With HSE06 ΔSCF, we obtain for a Ge atom (bonded to 1 H at 1.67 Å, 2 Si at 2.37 Å and 1 Ge at 2.41 Å; bonded to the added H; 5.9 Å into the Si0.75Ge0.25 from the interface) at interstitial H (charge +1; 6.8 Å into the Si0.75Ge0.25 from the interface) in a stack of film of SiO2 on (001) Si0.75Ge0.25 fully strained to Si (remark: atoms' shifts narrowly missed their lab check; one small model of the interface; the alloy is an ordered stand-in) a defect-induced shift in the Ge 2p binding energy of the same atom of 1.06 eV.
With r2SCAN+rVV10, we obtain for the polar Pca2₁ phase of Hf0.5Zr0.5O2 with 12.5 cat.% La and compensating vacancies on 3.12% of O sites (clamped to the polar phase's (001) plane at +2% biaxial strain, in its own lowest orientation, one quasi-random Hf14Zr14La4O62 cell) (remark: the best-oriented polar phase is strongly distorted) an average AIM (Bader) charge of La of 2.16 e, an average AIM (Bader) charge of Hf of 2.72 e, an average AIM (Bader) charge of Zr of 2.67 e and an average AIM (Bader) charge of O of -1.36 e.
Calculations on the reaction In (adatom) + Si (top layer) → In (top layer) + Si (adatom) (an adatom's exchange into the top layer) on clean Si(001)-(2×1) under +3.0% biaxial strain (2.51 nm² cell) with rev-vdW-DF2//r2SCAN+rVV10 (remark: not checked against measurements; a bare dimer is flat rather than buckled in some state; a structure isn't fully relaxed; its electronic state is in doubt; on this stretched face a flat dimer may be lower) yield an activation barrier of 1.76 eV and an Ea,rev of 0.84 eV.
With RPBE//r2SCAN+rVV10, we obtain for the reaction Al(CH3)2* → AlCH3* + CH3* (decomposition of an adsorbed fragment; the group's CH3 moves to a surface Si atom that is three or more bonds from its site, and its Al atom bonds to a surface Si atom that is two bonds from its site) at the two atoms of one dimer (Si-Al(CH3)2 and Si-CH3) on otherwise clean Si0.5Ge0.5(001)(2×1) of an unrelaxed epilayer lattice-locked to silicon, −2.0% biaxial strain (2.36 nm² cell) (remark: not checked against measurements; a state with two lone dangling bonds may have a lower, spin-polarized form; one random arrangement of the alloy; the initial surface has a lower form; the surface rearranged as it relaxed) a reaction energy (negative = exothermic) of -0.63 eV.
With HSE06 on r2SCAN geometries, we obtain for an O atom (neighbours Ga at 2.00 Å (which has 5 O), Zn at 2.01 Å (4 O), In at 2.06 Å (4 O), Zn at 2.06 Å (4 O); 1.72 Å from the defect) at an O vacancy (charge +2; the missing O was bonded to 2 In and 2 Zn; nearest metals Zn at 2.2 Å, In at 2.2 Å, Zn at 2.6 Å, In at 2.6 Å and Ga at 3.3 Å) in amorphous In-Ga-Zn oxide (In:Ga:Zn = 5:1:6) (remark: such values missed their lab check; a learned potential made the glass; the sign means little, as η is near 1) a ¹⁷O QCC (C_Q) of 2.29 MHz and an asymmetry parameter of the nuclear quadrupole interaction of 0.98.
With ωB97M-V//ωB97X-D3(BJ), we obtain for gaseous RhO(CH2CHCH2)(CO)2 (remark: a species has a lower, rearranged form) a spin multiplicity M of the ground electronic state of 1.
Calculations on a freestanding 1.86 nm thick membrane with (0001) surface orientation, made of hexagonal Ti (space group P6_3/mmc, no. 194) (8 atomic layers, 300 K, current along [1-100]) with RPBE on rescaled r2SCAN geometries (remark: not checked against measurements; functionals differ widely on its moments) yield a ballistic electrical conductance per unit transverse length of 14.2 G₀/nm, a Sharvin conductance per unit cross section GSh/A of 0.588 ×10¹⁵ S/m², a bulk-normalized ballistic conductance per area of 0.978, a conductivity normalised by its bulk value at the same constant τ of 0.821 and a majority-spin fraction of the ballistic conductance of 52 %.
With r²SCAN, we obtain for an In atom (with a share of the trapped electrons; neighbours O at 2.10, 2.14, 2.23 and 2.36 Å; nearest metal In at 2.86 Å; 3.39 Å from the defect) at interstitial H (charge -1; as a hydroxyl; nearest metals Zn at 2.6 Å, Ga at 2.7 Å, In at 2.7 Å, In at 2.7 Å and Zn at 3.1 Å) in amorphous In-Ga-Zn oxide (In:Ga:Zn = 2:1:1) (remark: not checked against measurements; a learned potential made the glass; it may ionize in a larger cell; metals trap two of the electrons, and in HSE06 such forms are almost never as stable as charge +1; without the cell's charged background, about 0.2 eV higher per unit of positive charge; with the core hole its sign may differ) an initial-state ΔBE(In 1s) vs. the In mean in the defect-free film of 0.03 eV and an initial-state In 1s core-level shift (CLS) from the same atom's binding energy in the pristine structure of 0.66 eV.